Calculated properties

Compound, Symmetry, Method, Remark, Total (electronic + ionic) dielectric constant, experiment
B1 SrS, -, HSE06, -, 10.6, static permittivity = 9.4
2H-MoSe2, -, B3LYP, it relaxed far from the starting structure, 8.3, "static permittivity = 17.8 (2H, in the basal plane, infrared reflectivity)"
Sr2InNbO6, P21/c, HSE06+D3, -, 23.1, "Sr2InNbO6 (phase not stated): static permittivity = 26 (ceramic, microwave frequency)"
tetragonal BaO2, I4/mmm, PBE, -, 18.8, "static permittivity = 10.7 (298 K, at 2 MHz)"